Calculated properties

formula; space group; method; volume per atom [A^3/atom]
Zn₂V₄O₉; P1̄; r²SCAN+U; 10.1